Calculated properties

According to HSE06 (relaxed in HSE06), a-In-Ga-Zn-O (In:Ga:Zn = 3:1:1) containing an H_i defect (mean value over the sites) (remark: a learned potential made the glass; probably too shallow; leaves out levels buried in the valence band, so may be too shallow) has a filled Kohn-Sham level of H relative to the conduction band minimum, charge -1 of -1.78 eV.
At the HISS level, H interstitial in amorphous In-Ga-O (In:Ga = 3:1) (mean value over the sites) (remark: a learned potential made the glass; leaves out levels buried in the valence band, so may be too shallow; some of its traps are shallow in r2SCAN, and may ionise in a larger cell) shows a filled Kohn-Sham level of H relative to the conduction band minimum, charge -1 of -2.48 eV.
According to hybrid DFT (HSE06), a-In-Ga-Zn-O (In:Ga:Zn = 1:4:1) containing an H_i defect (average over 4 sites with 2 Ga around the site) (remark: a learned potential made the glass; probably too shallow; leaves out levels buried in the valence band) has a filled Kohn-Sham level of H relative to the conduction band minimum, charge -1 of -2.37 eV.
At the hybrid DFT (HSE06) level, a-In-Ga-Zn-O (In:Ga:Zn = 5:1:3) containing an H_i defect (average over 5 sites with 2 In around the site) (remark: a learned potential made the glass; probably too shallow; leaves out levels buried in the valence band) shows a filled Kohn-Sham level of H relative to the conduction band minimum, charge -1 of -1.55 eV.
According to HISS, interstitial H in amorphous Ga2O3 (mean over sites) (remark: a learned potential made the glass; leaves out levels buried in the valence band, so may be too shallow) has a filled Kohn-Sham level of H relative to the conduction band minimum, charge -1 of -3.91 eV.
According to hybrid DFT (HSE06), H interstitial in amorphous In-Zn-O (In:Zn = 1:3) (average over 12 sites with 2 Zn around the site) (remark: a learned potential made the glass; probably too shallow; leaves out levels buried in the valence band; some of its traps are shallow in r2SCAN, and may ionise in a larger cell) has a filled Kohn-Sham level of H relative to the conduction band minimum, charge -1 of -1.54 eV.
At the HSE06 (relaxed in HSE06) level, a-In-Ga-Zn-O (In:Ga:Zn = 2:3:1) containing an H_i defect (mean value over the sites) (remark: a learned potential made the glass; probably too shallow; leaves out levels buried in the valence band, so may be too shallow) shows a filled Kohn-Sham level of H relative to the conduction band minimum, charge -1 of -2.23 eV.
At the DD-PBE0 level, interstitial H in amorphous Ga-Zn oxide (Ga:Zn = 1:1) (mean over sites) (remark: a learned potential made the glass; leaves out levels buried in the valence band, so may be too shallow) shows a filled Kohn-Sham level of H relative to the conduction band minimum, charge -1 of -3.63 eV.
At the DD-PBE0 level, interstitial H in amorphous In-Ga-Zn oxide (In:Ga:Zn = 4:2:3) (mean over sites) (remark: a learned potential made the glass; leaves out levels buried in the valence band, so may be too shallow) shows a filled Kohn-Sham level of H relative to the conduction band minimum, charge -1 of -2.63 eV.
At the HISS level, a-In-Ga-Zn-O (In:Ga:Zn = 2:1:1) containing an H_i defect (mean value over the sites) (remark: a learned potential made the glass; leaves out levels buried in the valence band, so may be too shallow) shows a filled Kohn-Sham level of H relative to the conduction band minimum, charge -1 of -2.67 eV.
At the hybrid DFT (HSE06) level, interstitial H in amorphous In-Zn oxide (In:Zn = 5:1) (mean over 12 sites with 2 In around the site) (remark: a learned potential made the glass; probably too shallow; leaves out levels buried in the valence band) shows a filled Kohn-Sham level of H relative to the conduction band minimum, charge -1 of -1.53 eV.
At the hybrid DFT (HSE06) level, interstitial H in amorphous In-Ga-Zn oxide (In:Ga:Zn = 2:2:1) (mean over 3 sites with 1 In + 1 Ga around the site) (remark: a learned potential made the glass; probably too shallow; leaves out levels buried in the valence band) shows a filled Kohn-Sham level of H relative to the conduction band minimum, charge -1 of -1.78 eV.
At the DFT (r2SCAN) level, a-In-Ga-Zn-O (In:Ga:Zn = 4:1:1) containing an H_i defect (mean value over the sites) (remark: a learned potential made the glass; probably too shallow; leaves out levels buried in the valence band, so may be too shallow) shows a filled Kohn-Sham level of H relative to the conduction band minimum, charge -1 of -0.87 eV.
According to hybrid DFT (HSE06), interstitial H in amorphous In-Ga-Zn oxide (In:Ga:Zn = 1:1:2) (mean over 8 sites with 1 In + 1 Zn around the site) (remark: a learned potential made the glass; probably too shallow; leaves out levels buried in the valence band) has a filled Kohn-Sham level of H relative to the conduction band minimum, charge -1 of -1.97 eV.
At the HSE06 (relaxed in HSE06) level, interstitial H in amorphous InGaZnO4 of low density (5.24 g/cm³) (mean over sites) (remark: a learned potential made the glass; probably too shallow; leaves out levels buried in the valence band, so may be too shallow) shows a filled Kohn-Sham level of H relative to the conduction band minimum, charge -1 of -2.13 eV.
According to DD-PBE0, H interstitial in amorphous Ga-Zn-O (Ga:Zn = 1:2) (mean value over the sites) (remark: a learned potential made the glass; leaves out levels buried in the valence band, so may be too shallow) has a filled Kohn-Sham level of H relative to the conduction band minimum, charge -1 of -3.51 eV.
According to hybrid DFT (HSE06), H interstitial in amorphous In-Ga-O (In:Ga = 1:5) (average over 6 sites with 2 Ga around the site) (remark: a learned potential made the glass; probably too shallow; leaves out levels buried in the valence band) has a filled Kohn-Sham level of H relative to the conduction band minimum, charge -1 of -2.59 eV.
At the hybrid DFT (HSE06) level, interstitial H in amorphous In-Ga-Zn oxide (In:Ga:Zn = 1:2:1) (mean over 4 sites with 1 In + 1 Zn around the site) (remark: a learned potential made the glass; probably too shallow; leaves out levels buried in the valence band) shows a filled Kohn-Sham level of H relative to the conduction band minimum, charge -1 of -2.27 eV.
According to hybrid DFT (HSE06), H interstitial in amorphous Ga-Zn-O (Ga:Zn = 5:1) (average over 5 sites with 2 Ga around the site) (remark: a learned potential made the glass; probably too shallow; leaves out levels buried in the valence band) has a filled Kohn-Sham level of H relative to the conduction band minimum, charge -1 of -2.85 eV.
According to hybrid DFT (HSE06), H interstitial in amorphous In-Ga-O (In:Ga = 1:1) (average, 12 sites, each with 1 In + 1 Ga around it) (remark: a learned potential made the glass; probably too shallow; leaves out levels buried in the valence band) has a filled Kohn-Sham level of H relative to the conduction band minimum, charge -1 of -2.15 eV.
At the DD-PBE0 level, H interstitial in amorphous In-Zn-O (In:Zn = 1:1) (mean value over the sites) (remark: a learned potential made the glass; leaves out levels buried in the valence band, so may be too shallow; some of its traps are shallow in r2SCAN, and may ionise in a larger cell) shows a filled Kohn-Sham level of H relative to the conduction band minimum, charge -1 of -2.19 eV.